Computed values

| compound | case | functional | remark | mean Born effective charge of Ca along a [e] | mean Born effective charge of Ca along b [e] | mean Born effective charge of Ca along c [e] | mean Born effective charge of Ba along a [e] | mean Born effective charge of Ba along b [e] | mean Born effective charge of Ba along c [e] |
|---|---|---|---|---|---|---|---|---|---|
| rock-salt BaO with 2 Ca for Ba in 16 formula units | one quasi-random cell, stress-free, space group Fmmm, pseudocubic axes a ≤ b ≤ c | PBEsol on r²SCAN+rVV10 geometries | not checked against measurements; its symmetry isn't settled | 2.37 | 2.33 | 2.33 | 2.77 | 2.78 | 2.78 |